[r2SCAN meta-GGA] a-InGaZnO (In:Ga:Zn = 2:1:1), In atom (neighbours O at 2.09, 2.10, 2.15, 2.16, 2.19 and 2.58 Å; nearest metal Zn at 3.03 Å), defect-free quenched configuration #7 (remark: not checked against measurements; a learned potential made the glass): In 1s binding energy shift in the initial-state approximation, relative to the In mean in the pristine film = -0.28 eV
[r2SCAN meta-GGA] amorphous InGaZnO4 of low density (5.24 g/cm³), In atom (bonded to 4 O; 1.81 Å from the defect) at an O vacancy (charge +2; the missing O was bonded to 1 In, 1 Ga and 1 Zn; nearest metals In at 1.8 Å, Zn at 2.1 Å, Ga at 2.5 Å, Zn at 2.8 Å and Zn at 3.1 Å) (remark: not checked against measurements; a learned potential made the glass; includes a lasting rearrangement of the glass; without the cell's charged background, about 0.2 eV higher per unit of positive charge; with the core hole its sign may differ): In 1s binding energy shift in the initial-state approximation, relative to the In mean in the pristine film = 0.69 eV, In 1s binding energy shift without final-state effects, relative to the same atom in the absence of the defect = 0.52 eV
[r2SCAN meta-GGA] a-InGaZnO (In:Ga:Zn = 3:1:2), In atom (bonded to 6 O; 2.60 Å from the defect) at interstitial H (charge +1; as a hydroxyl; nearest metals In at 2.6 Å, In at 2.7 Å, In at 2.8 Å, Ga at 2.8 Å and In at 2.9 Å) (remark: not checked against measurements; a learned potential made the glass; without the cell's charged background, about 0.2 eV higher per unit of positive charge; with the core hole its sign may differ): In 1s binding energy shift in the initial-state approximation, relative to the In mean in the pristine film = -0.02 eV, In 1s binding energy shift without final-state effects, relative to the same atom in the absence of the defect = 0.25 eV
[r2SCAN meta-GGA] a-InZnO (In:Zn = 1:3), In atom (bonded to 5 O; 3.18 Å from the defect) at an O vacancy holding two H (charge 0; as two H on metals; the missing O was bonded to 1 In and 3 Zn; nearest metals Zn at 1.9 Å, Zn at 2.1 Å, Zn at 2.2 Å, In at 2.3 Å and Zn at 3.0 Å) (remark: not checked against measurements; a learned potential made the glass; with the core hole its sign may differ): In 1s binding energy shift in the initial-state approximation, relative to the In mean in the pristine film = 0.16 eV, In 1s binding energy shift without final-state effects, relative to the same atom in the absence of the defect = -0.07 eV